DFT results

HSE predicts that amorphous Sn-Zn-O (Sn:Zn = 2:1) (remark: a learned potential made the glass; not checked against measurements) has a valence band maximum (VBM) composition, Sn part of 2 %, a valence band maximum (VBM) composition, Zn part of 9 % and a valence band maximum (VBM) composition, O part of 89 %.